At the r2SCAN on HSE06 geometries level, the Cl–Al complex (ClO–AlZr) in monoclinic ZrO2 (#14) (charge +1, spin 1/2, on the O site with 3 Zr at a mean 2.09 Å, about C1 symmetry, nucleus: Cl with 1 Al at 2.31 Å, 2 Zr at 2.52 to 2.55 Å and 1 O at 2.63 Å, part of the defect, 2.63 Å from the atom with the most spin) (remark: this charge is never the stable one) shows a quadrupolar coupling constant CQ of chlorine-35 of 17.3 MHz and an integrated spin magnetization in the atom's Voronoi volume of 0.058 electrons.